PBE run on orthorhombic Li2ZnSnS4 (lithium zinc tin sulfide) (space group No. 31) finished: mh* (harmonic average over directions) = 0.760 m_0, total-energy difference E − E_I-4 = 5.01 meV/atom